Computed values

Task: estimate the r2SCAN result for a neutral Pt antisite on the Rh site (site 1 of 2) in RuRh$_{2}$Pt (space group I-4m2) (32-site supercell, all Δμ = 0 relative to the elemental phases).
Answer: E$_{form}$ -0.1 eV

Task: estimate the r2SCAN+D3(BJ) result for a neutral Ga antisite on the Se site (site 5 of 8) in ordered In$_{0.125}$Ga$_{0.375}$Al$_{0.5}$Se (space group P3m1) (simulation box of 48 atoms).
Answer: calculated width of the largest electronic gap close to E$_{F}$ 0.408 eV and calculated energy gap between occupied and unoccupied states 0.000 eV

Q: What does rVV10 give for a neutral I-site vacancy in ZrCl$_{2}$I$_{2}$ (space group P2/c) (simulation box of 30 atoms)?
A: The calculated width of the largest electronic gap close to E$_{F}$ is 1.124 eV and the calculated energy gap between occupied and unoccupied states is 0.597 eV.

Q: What does LDA give for a (110)-oriented surface of Ti$_{2}$Nb$_{2}$CN$_{3}$ (space group P4/mmm) (10.8 Å thick layer)?
A: The WF is 3.4 eV.

Q: What does HSE06 give for Se substituting for Te in V3Te (space group Pm-3n) (1 in 8)?
A: The ΔE$_{sub}$ is -0.2 eV.

Task: estimate the EAM (force field) result for PtPd$_{4}$AgAu$_{3}$ (space group Imm2).
Answer: transverse wave speed c$_{T}$ in a polycrystalline solid 1.606 km s⁻¹ and θ$_{D}$ from the mean sound velocity 216.0 K

Task: estimate the optB88-vdW result for a (10-10)-oriented surface of RuIr$_{3}$ (space group P6$_{3}$/mmc) (9.4 Å thick layer).
Answer: WF 5.2 eV

Task: estimate the r2SCAN result for Al substituting for Fe in FeF2 (space group Pa-3) (1 in 16).
Answer: net magnetic moment of the simulation cell (spin only) 59 Bohr magnetons and largest local spin magnetic moment μ$_{spin}$ 3.589 Bohr magnetons

Q: What does PBEsol give for Pb substituting for Ag (next to 10 Ag and 2 Sn) in Ag$_{5}$Sn (space group R32) (1 out of 20)?
A: The ΔE$_{sub}$ is 0.5 eV.

Task: estimate the r2SCAN result for KRbCdSiS$_{4}$ (space group I222).
Answer: CBM effective mass 0.39 m0

Q: What does PET-OMat-S (machine-learned potential) give for Cu substituting for Ag (site 1 of 2) in Pd$_{12}$Ag$_{3}$Ga (space group P4/mmm) (1 out of 6)?
A: The ΔE$_{sub}$ is -0.1 eV.

Q: What does r2SCAN give for a (11-20)-oriented surface of ordered Ba$_{0.5}$Ca$_{0.5}$CuSi (space group P-3m1) (6.1 Å thick layer)?
A: The DOS near E$_{F}$ (about ±0.2 eV) is 0.701 states/eV per atom.

Task: estimate the MVS result for BaAuFeF$_{6}$ (space group C2).
Answer: largest local spin magnetic moment μ$_{spin}$ 4.282 Bohr magnetons

Task: estimate the LDA result for a (010)-oriented surface of HfH$_{2}$Se$_{2}$ (space group C2/m) (11.4 Å thick layer).
Answer: valence band maximum below the vacuum level 5.9 eV

Q: What does HISS give for the (010) surface of ZnSiO3 (space group Pnc2) (7.2 Å film)?
A: The calculated minimum direct band gap is 5.629 eV.

Q: What does GAM give for SiS$_{2}$ (space group Pna2$_{1}$)?
A: The formation energy per atom is -0.6 eV per atom.
When SiS2 (Ibam) is measured, the formation enthalpy is -250.6 kJ/mol (298 K).